LDA predicts that ordered Mg₀.₅Zn₀.₅Se (space group P3m1, no. 156) has a lowest q = 0 optical phonon frequency ν_opt (minus sign if imaginary) of 52.15 1/cm, an average ε∞ of 6.021 and a static refractive index n(0) averaged over directions of 2.454.

PBE predicts that Na₄H₃I (space group Pm-3m, no. 221) has a cell volume per atom of 23.1 Å³ per atom.